DFT results

At the PBEsol level, a neutral Ca vacancy (site 3 of 3) in Ca5Mg in P4/mmm (24-atom cell) shows a density of states N(E) averaged over approximately EF ± 0.4 eV of 1.154 states/eV per atom.
At the PBEsol level, YbFe2 intermetallic in P63/mmc, #194 shows a mean atomic volume of 14.3 Å3/atom.
At the MACE-MPA-0 (machine-learned potential) level, the (11-20) surface of Ru2CoNi in R-3m (7.8 Å film) shows a surface energy per unit area of 2.43 J/m^2.
At the r2SCAN level, copper on the manganese site (site 2 of 3) in TaMn5Al4 intermetallic in P4/mmm, #123 (1 in every 20 substituted) shows a highest spin magnetic moment among all atomic sites of 3.459 Bohr magnetons.
At the MACE-MPA-0 (machine-learned potential) level, the (11-20) surface of AcCuTeO6 in P312 (7.8 Å film) shows a surface energy per unit area of 0.84 J/m^2.
At the r2SCAN level, the (110) facet of ruthenium cobalt gallium germanide (RuCoGaGe) in F-43m, #216 (8.3-Å-thick slab) shows an E_vac − EF of 4.86 eV.
At the HISS level, phosphorus on the nitrogen site (site 1 of 4) in yttrium scandium nitride (Y3Sc5N8) in C2/m, #12 (1 in every 16 substituted) shows a calculated largest eigenvalue gap in the neighborhood of the Fermi level of 1.207 eV and a calculated E_LUMO − E_HOMO of 1.207 eV.
According to PBEsol, a neutral europium-on-zinc antisite defect (5-fold site) in EuZn2Sn2 intermetallic in P4/nmm, #129 (relative to the pure elements, supercell of 30 atoms) has a formation energy E_f of 1.25 eV.
At the r2SCAN level, platinum tantalum sulfide (PtTa2S6) in C2/m, #12 shows a density of states N(E) averaged over approximately EF ± 0.2 eV of 0.107 states/eV per atom.
At the PBEsol level, Cr12FeRu2 in I4/m shows a density of states N(E) averaged over approximately EF ± 0.4 eV of 1.106 states/eV per atom, a spin polarization near the Fermi level of 3.18 %, a highest spin magnetic moment among all atomic sites of 1.284 Bohr magnetons and an alloy formation enthalpy from the I4/m parent compounds Cr4Ru and Cr4Fe of 0.645 meV atom⁻¹.
At the r²SCAN+rVV10 level, the (11-20) facet of lanthanum iron palladium oxide (La2FePdO6) in R-3, #148 (5.6-Å-thick slab) (remark: not the ground state) shows a net spin moment of 0.40 μ_B/atom.
According to MACE-MPA-0 (machine-learned potential), Sr2Ca4La in P3m1 has a lowest zone-centre optic mode frequency (negative when imaginary) of 21.20 cm^-1.